Formula	Space group	Method	N-type doping limit below the conduction-band bottom [eV]	P-type doping limit above the valence-band top [eV]
Ga2GeTe2	No. 156	the study of doping limits (r²SCAN+rVV10, against HSE06's band edges)	0.05	-0.89